First-principles data

Calculations on Al2Se2Te monolayer, α-In2Se3 structure, selenium-aluminum-selenium-aluminum-tellurium from the bottom (polar phase with the 4-coordinated metal on the bottom, coherent switching at fixed cell from the state with the 4-fold metal below and 6-fold above, s: path length over all atoms) with r²SCAN+rVV10 (remark: not checked against measurements) yield a ΔE at s = 4.67 Å of 84.4 meV per 5-atom cell.